## GaAs in P42/mnm, (100) surface, 17.3 Å film
PBEsol results
electron affinity χ: 4.15 eV
lab value: GaAs (F-43m): electron affinity = 4 eV (single crystal, (100) face, photoemission yield spectroscopy)